First-principles data

Q: What does r2SCAN give for the SrMg₂Ga₂N₄ (401̄) surface (Cm)?
A: The E_surf is 1.2 J/m2.

Task: estimate the r2SCAN result for Sr₆Pt (Pnma).
Answer: net magnetization 0.1 μB per atom

Q: What does r2SCAN give for NbGaGe (Cmcm)?
A: The ΔEf is -0.4 eV/atom.

Q: What does r2SCAN give for the (311) surface of Cu3TaTe4 (P-43m) (remark: may be polar)?
A: The E_surf is 0.6 J/m2.

Q: What does r2SCAN give for YZrPd6 (P4/mmm)?
A: The net magnetization is 0.0 μB per atom.

Q: What does r²SCAN+rVV10 give for CoRu₁₁O₄₈ (P1)?
A: The bulk modulus B is 17 GPa.

Task: estimate the r2SCAN result for CaTi4Rh5 (P4/mmm).
Answer: elongation of the equilibrium morphology 1, equilibrium crystal shape (ECS) flatness 1.84, proportion of the equilibrium particle surface occupied by the dominant facet type 42.8 %, Wulff-averaged surface energy 1.30 J/m2, formation energy at a particle size of 5 nm -0.581 eV/atom and sphericity of the Wulff shape 0.85

Q: What does r2SCAN give for the (11-1) surface of Pd4AuB (C2/m)?
A: The E_surf is 1.6 J/m2.

Task: estimate the r²SCAN+rVV10 result for CuGeAsS (Pmn2₁).
Answer: bulk modulus B 80 GPa

Q: What does r²SCAN+rVV10 give for ZnIn₂TeS₃ (P3m1) (orbitals: In S Te Zn)?
A: The In s contribution to the DOS at the Fermi level of the freestanding layer is 35 %, the monolayer In(p) PDOS fraction at EF is 12 %, the S s contribution to the DOS at the Fermi level of the freestanding layer is 5 %, the monolayer S(p) PDOS fraction at EF is 28 %, the Te s contribution to the DOS at the Fermi level of the freestanding layer is 0.00 % and the monolayer Te(p) PDOS fraction at EF is 12 %.

Task: estimate the the study of a defect (r²SCAN+rVV10, against HSE06's band edges) result for interstitial Mg in Ag2InGaTe2Se2 (C2).
Answer: defect formation energy (DFE) with EF at the center of the band gap, under defect-favoring growth conditions 1.86 eV and energy to form the interstitial from its elemental reservoir at a mid-gap Fermi level -0.50 eV

Task: estimate the r²SCAN+rVV10 result for the C₄P₂F₁₂ (110) surface (P2₁/c).
Answer: E_surf 0.1 J/m2

Q: What does r²SCAN, harmonic give for V₂AlC MAX phase (element: Al)?
A: The r2SCAN-calculated lowest optical vibrational frequency at Γ (minus sign for imaginary modes) is 112 1/cm, the highest Γ-point phonon frequency without LO-TO splitting (r2SCAN) is 700 1/cm, the lowest phonon frequency at cell-doubling wave vectors from r2SCAN (negative values denote imaginary modes) is 69 1/cm, the wavenumber of the largest imaginary mode at the r²SCAN level (written as negative, 0 if absent) is 0 1/cm, the maximum phonon frequency (r2SCAN) is 726 1/cm and the average phonon frequency (r2SCAN) is 376 1/cm.

Q: What does HSEsol give for Cu₇In₈GeTe₁₆ (I4̄) (non-spin-polarized)?
A: The V/N is 30 A^3/atom.

Q: What does r²SCAN+rVV10 give for Ba8Bi4O3 (I4/mmm)?
A: The shear modulus G is 15 GPa and the elastic modulus (E) is 40 GPa.

Q: What does the study of a defect (r²SCAN, against HSE06's band edges) give for a substitutional magnesium impurity at the erbium site in Ba₂ErBiO₆ (C2/m)?
A: The defect formation energy (DFE) with EF at the center of the band gap, under defect-favoring growth conditions is 0.13 eV.